Task: estimate the HSE result for an O vacancy with added F near the interface of amorphous HfO2 on amorphous In2O3 (0.0 Å into the amorphous HfO2 from interface 1) (remark: one site in one model; a lower structure may be missing; not checked against measurements).
Answer: energy to release F to an interstitial site 5.1 Å into amorphous HfO₂, Fermi level at the VBM of amorphous In₂O₃ 2.44 eV, E_bind (> 0 if bound) relative to interstitial F 5.1 Å into amorphous HfO₂, E_F at mid-gap (a-In₂O₃) 2.44 eV and fluorine binding energy with respect to interstitial F 5.1 Å into amorphous HfO₂ (positive = bound), Fermi level at the conduction-band minimum of amorphous In₂O₃ 2.44 eV